Calculated properties

amorphous InGaZnO₄ (a-InGaZnO₄), Ga atom (bonded to 4 O; 3.74 Å from the defect) at an O vacancy holding one H (charge -1; as H on metal; the missing O was bonded to 1 In and 3 Zn; nearest metals In at 1.4 Å, Zn at 2.2 Å, Zn at 2.4 Å, Zn at 3.0 Å and In at 3.2 Å) by r2SCAN (remark: not checked against measurements; a learned potential made the glass; metals trap two of the electrons, and in HSE06 such forms are almost never as stable as charge +1; includes a lasting rearrangement of the glass; without the cell's charged background, about 0.2 eV higher per unit of positive charge; with the core hole its sign may differ) => initial-state contribution to the Ga 1s binding energy shift from the average over Ga atoms in the defect-free film -0.02 eV, initial-state gallium 1s core-electron binding energy minus that of the same atom without the defect 0.18 eV